Calculated properties

crystal	system	theory	remark	result
clean α-Al2O3(0001)	surface Al atom (bonded to 3 O, and to N of the adsorbate; 0.3 Å above the adsorbate-free surface's top heavy atom) beside intact adsorbed SiH2(NHtBu)2, surface coverage 0.73 nm⁻²	HSE06 ΔSCF on r2SCAN+rVV10 geometries	its lab check passed, but had no case like this; partly dissociated, with a bond stretched by over 18%; its calibration, in a metal, may not carry over; a bond of the surface opens	EB(Al 2p3/2) (adsorbate-free surface E_vac = 0, calibrated to one experimental line) 77.79 eV
NiAl(110) (clean surface)	surface Al atom (bonded to 6 Ni and 2 Al, and to Cl of the adsorbate; 0.2 Å above the adsorbate-free surface's top heavy atom; one of 4 alike) beside intact adsorbed MoCl5, surface coverage 1.08 nm⁻²	r2SCAN ΔSCF on r2SCAN+rVV10 geometries	its lab check passed, but had no case like this; may be in another magnetic state; its calibration, in a metal, may not carry over	Al 2p3/2 core-level binding energy (CLBE, Fermi-level reference, aligned to one measured peak) 72.04 eV
RuAl(110) (clean surface)	surface Al atom (bonded to 6 Ru and Al, and to O of the adsorbate; 0.1 Å above the adsorbate-free surface's top heavy atom; one of 2 alike) beside intact adsorbed Si(OEt)4, surface coverage 1.00 nm⁻²	PBEsol ΔSCF on r2SCAN+rVV10 geometries	its lab check passed, but had no case like this; its calibration, in a metal, may not carry over; at best metastable, as a reacted form is lower	Al 2p3/2 core-level binding energy (CLBE, Fermi-level reference, aligned to one measured peak) 72.23 eV
bare AlN(10-10)	surface Al atom (bonded to 3 N, and to S of the adsorbate; 0.1 Å above the adsorbate-free surface's top heavy atom) beside reacted H2S (split into SH (on Al) and H (on N)), coverage 1.08 per nm²	PBEsol ΔSCF on r2SCAN+rVV10 geometries	its lab check passed, but had no case like this; its calibration, in a metal, may not carry over; other products may be lower	EB(Al 2p3/2) (adsorbate-free surface E_vac = 0, calibrated to one experimental line) 77.97 eV